Calculated properties

Within r2SCANh, SrMg2Al2N4 (Cm) (remark: without LO-TO splitting) is found to have an ω_max(Γ) of 786 cm^-1.
KLa2NbO6 (C2/m) was studied in DFT-HSE06 (remark: without LO-TO splitting), where its ω_max(Γ) equals 811 cm^-1.